Simulation summary

tetragonal AgIrCo (space group I4mm) (in the unit cell of CoNiAg) was studied in hybrid DFT (HSE06), where its near-Fermi-level density of states (DOS, window half-width ≈ 0.2 eV) equals 0.353 states/eV per atom, its DOS spin polarization near EF equals -22.82 % and its highest spin moment of any atom equals 2.272 μB.
tetragonal GaAl5Co2Ti4 (space group I4/mmm) was studied in DFT (PBEsol), where its bulk modulus K equals 138 GPa.